First-principles data

At the r²SCAN level, the Σ43 (335)[1-10] symmetric tilt grain boundary in fcc Cu (pulled along its normal at 0 K with the lateral lattice held, 44-site bicrystal 2.5 Å across at its narrowest with boundaries 12 Å apart, 450 eV cutoff, strain counted from the clean bicrystal's length, tension positive) (remark: the cell's two boundaries interact; not fully relaxed) shows an axial stress at an applied strain of 17.25% of 12.2 GPa and an axial stress at an applied strain of 18% of 10.6 GPa.
At the r²SCAN level, the hcp Ru symmetric tilt grain boundary with boundary plane (11-22) and tilt axis [1-100] (44-site bicrystal, 4.7 Å wide at its narrowest, GBs every 13 Å, 450 eV basis cutoff, strained along the GB normal at 0 K with lateral lattice constants fixed, ε = 0 at the pristine bicrystal length, positive = tensile) (remark: a rearranged structure's, as it has already given way in part) shows an axial stress at an applied strain of 15% of 36.9 GPa, an axial stress at an applied strain of 18% of 37.6 GPa, an axial stress at an applied strain of 18.75% of 37.6 GPa and an axial stress at an applied strain of 19.5% of 37.4 GPa.